According to r²SCAN molecular dynamics, the recoil ejection of F from the surface of fluorinated bixbyite In2O3(111), with 10.1 F per nm² (kick along the outward normal to the F atom, which has 1 F-In bond to the surface and is outermost, 1.78 nm² cell at 0 K, one trajectory after a recoil of 4.362 eV) has a local moment μ_F (within atomic spheres, t = 8.41 fs) of 0.00 μ_B, a local moment μ_F (within atomic spheres, t = 18.72 fs) of 0.00 μ_B, a local moment μ_F (within atomic spheres, t = 31.9 fs) of 0.34 μ_B, a local moment μ_F (within atomic spheres, t = 45.11 fs) of 0.46 μ_B and a local moment μ_F (within atomic spheres, t = 62.72 fs) of 0.53 μ_B. According to r²SCAN molecular dynamics, the recoil ejection of F from the surface of bare p(2×2) buckled-dimer (100) surface of germanium modified by adding 4.7 fluorine atoms per square nanometer (kick along the outward normal to the F atom, which has 1 F-Ge bond to the surface and is outermost, 1.28 nm² cell at 0 K, one trajectory after a recoil of 5.18 eV) has a local moment μ_F (within atomic spheres, t = 7.81 fs) of 0.00 μ_B, a local moment μ_F (within atomic spheres, t = 17.49 fs) of 0.00 μ_B, a local moment μ_F (within atomic spheres, t = 30.19 fs) of 0.46 μ_B, a local moment μ_F (within atomic spheres, t = 43.3 fs) of 0.55 μ_B and a local moment μ_F (within atomic spheres, t = 61.89 fs) of 0.59 μ_B.